First-principles data

AuF6Sr2 (Cmce) | r2SCAN shifted to the HSE06 gap | long-wavelength index of refraction: 1.56 | optical dielectric constant: 2.44 | n at 589 nm: 1.58 | long-wavelength birefringence: 0.039 | optical birefringence at 589 nm: 0.044 | νd: 55
Ba5Bi2OS (P4/mmm) | r2SCAN+rVV10 shifted to the HSE06 gap | long-wavelength index of refraction: 2.79 | optical dielectric constant: 7.80 | n at 589 nm: 3.32 | long-wavelength birefringence: 0.011 | optical birefringence at 589 nm: 0.328 | energy at which direct absorption first reaches 1 per micrometre: 1.06 eV
F6PbTe (P21/c) | r2SCAN shifted to the HSE06 gap | long-wavelength index of refraction: 1.72 | optical dielectric constant: 2.96 | n at 589 nm: 1.75 | long-wavelength birefringence: 0.066 | optical birefringence at 589 nm: 0.072 | νd: 39
ZnPtCl6 (C2) | r2SCAN+rVV10 shifted to the HSE06 gap | long-wavelength index of refraction: 2.09 | optical dielectric constant: 4.38 | n at 589 nm: 2.19 | long-wavelength birefringence: 0.064 | optical birefringence at 589 nm: 0.079 | νd: 14